Ni2Ir (space group Cmcm) by r²SCAN -> ΔEf 0.0 eV/atom
Ho2Ni2Cd3 (space group Cmmm) by r²SCAN -> ΔEf -0.4 eV/atom
V₄MoMn intermetallic (space group P4/mmm) by r²SCAN -> ΔEf -0.1 eV/atom
Sr2La2O5 (space group C2/c) by r²SCAN -> ΔEf -3.3 eV/atom